Computed values

crystal & symmetry & theory & spectral bandwidth of optical hyperbolicity [eV] & C* & CIELAB lightness & a* (CIE 1976 L*a*b*) & CIE 1976 colour parameter b* & smallest principal plasma frequency ħω_p [eV] \\
\hline
tungsten diarsenide (WAs₂) & C2/m & DFT-r2SCAN & 0.00 & 1 & 73.1 & 0.00 & 1 & 2.24 \\
Ta₃Mo₅ & Immm & DFT-r2SCAN & 0.00 & 2 & 80 & 2 & 0.0 & 5.80 \\
Sc₂Te & Pnma & DFT-r2SCAN & 0.00 & 8 & 69 & 2 & 8 & 1.10 \\
BaZn₂Sn₂ & P4/nmm & DFT-r2SCAN & 0.31 & 3 & 79 & -2 & -3 & 1.90 \\
Nd₄HgTe₃ & Cmmm & DFT-r2SCAN & 0.00 & 12 & 66 & 1 & 12 & 2.10 \\
Tm₂Ir₃Ga₉ & Cmcm & DFT-r2SCAN & 0.00 & 1 & 76 & -1 & -1 & 2.82 \\
Ag₃BiSe₄ & C2/m & r2SCAN+rVV10 & 0.00 & 8 & 71 & -1 & -7 & 2.81 \\
Sc₃IrO & Cmcm & DFT-r2SCAN & 0.00 & 10 & 72 & 2 & 10 & 1.88 \\
YAlC & Cmcm & DFT-r2SCAN & 0.00 & 1 & 70 & 0.00 & 0.0 & 2.23 \\
PrNdSb4 & C2/m & DFT-r2SCAN & 0.55 & 3 & 71 & 3 & 1 & 1.05 \\
Sc5O & C2/c & DFT-r2SCAN & 0.00 & 1 & 75 & -1 & 1 & 1.19 \\
CdSbAs & R3m & DFT-r2SCAN & 0.00 & 8 & 86 & 1 & 8 & 5.98 \\
inverse perovskite La₃SnN & - & DFT-r2SCAN & 0.00 & 3 & 71.9 & -3 & 1 & 4.13 \\
Sc₃GeS₂ & Immm & r2SCAN+rVV10 & 0.00 & 3 & 69 & -2 & 2 & 4.00 \\
ScHf4N4 & I4/m & DFT-r2SCAN & 0.00 & 6 & 84 & -3 & 5 & 3.94 \\
tricopper silicide (Cu₃Si) & P6₃/mmc & DFT-r2SCAN & 0.00 & 8 & 76 & -7 & -4 & 7.21 \\
Nb₅Sb₄ & I4/m & DFT-r2SCAN & 0.00 & 2 & 75 & 0.00 & 2 & 2.59 \\
Zr3IrN & Cmcm & r2SCAN+rVV10 & 0.00 & 7 & 77 & 0.00 & 7 & 2.88 \\
NbCoSi & Pnma & DFT-r2SCAN & 0.00 & 2 & 79 & 0.00 & 2 & 1.30 \\
Heusler Co₂TiSi & - & DFT-r2SCAN & 0.00 & 9 & 74 & -1 & -9 & 2.98 \\
Fe₅Co₆Al & Immm & DFT-r2SCAN & 0.00 & 1 & 78.1 & 1 & 1 & 5.83 \\
Hf₄ZrC₄ & I4/m & DFT-r2SCAN & 0.00 & 7 & 74 & -1 & 7 & 3.33 \\
Ca₄MgSn₃ & I4/mcm & r2SCAN+rVV10 & 0.00 & 3 & 74.3 & 2 & 1 & 0.76 \\
Ti₂SiC MAX phase & - & DFT-r2SCAN & 0.00 & 0.0 & 74 & 0.00 & 0.0 & 4.34 \\